## Ba(BF₄)₂ (C2/m)
r2SCAN results
electron effective mass me* at 6° from c: 0.63 m_e
electron effective mass along [010]: 1.4 m_e
me* at 6° from the (100) plane normal: 1.5 m_e

## Y₄Al₃Sn (Pmm2)
r2SCAN results
total spin magnetization with SOC: 1.25 μB per formula unit

## Zr₂CS MAX phase
r2SCAN results
K0: 173 GPa
expt.: bulk modulus = 186 GPa (MAX phase)

## BiAlIrO₆ (P3̄1c)
r2SCAN results
maximum integrated spin magnetization within an atomic sphere: 1.01 Bohr magnetons

## YRhSn₃ (I4mm)
r2SCAN results
reflectance at 450 nm: 57 %
reflectance at 550 nm: 60 %
reflectance at 633 nm: 58 %
reflectance at 650 nm: 58 %

## Mg3O(OH)4 (P-3m1)
r²SCAN+rVV10 results
energy above the convex hull: 17 meV per atom
cohesive energy of the solid: 4.50 eV per atom
mass per unit volume: 2.66 g/cc

## RbZn₂(HPO₄)(PO₄) (P1̄)
r2SCAN results
average Bader volume of Rb: 26.9 Å³
average Bader volume of Zn: 11.1 Å³
average Bader volume of H: 1.4 Å³
average Bader volume of P: 2.8 Å³
average Bader volume of O: 17.3 Å³

## ZnGa₄Al₄ (I4/mmm)
r2SCAN results
Zn 3d PDOS at EF (states/eV/Zn atom): 0.016
Ga 4s PDOS at EF (states/eV/Ga atom): 0.13
Ga 4p PDOS at EF (states/eV/Ga atom): 0.26
Al 3p PDOS at EF (states/eV/Al atom): 0.24

## Ba2RhZn3Sn4 (P-4m2)
r2SCAN results
formation energy: -0.46 eV per atom

## CaLa2Si6 (P6/mmm)
r2SCAN results
Im ε_inter at ħω = 0.5 eV: 83
Im ε_inter at ħω = 0.75 eV: 51
Im ε_inter at ħω = 1 eV: 38
Im ε_inter at ħω = 1.25 eV: 34
Im ε_inter at ħω = 1.5 eV: 19
Im ε_inter at ħω = 2 eV: 10

## TaTcSi (P6̄2m)
r2SCAN results
mean atomic volume: 14.6 Å³/atom

## BiCu(PO₄)₂ (P2₁/m)
r²SCAN+U results
mean atomic volume: 12.9 Å³/atom

## K₂SmP₂S₇ (C2)
HSE06 results
remark: 4f levels left out
calculated smallest direct gap: 3.33 eV

## TaNiTe₂ (P3m1)
r²SCAN+rVV10 results
density of states at the Fermi energy including spin-orbit interaction: 0.53 per eV per atom

## Cu7ZnSi2 (I4/mmm)
r2SCAN results
mean atomic volume: 13.0 Å³/atom

## YNi2Te3 (P21/m)
r2SCAN results
density of states at the Fermi level: 0.77 per eV per atom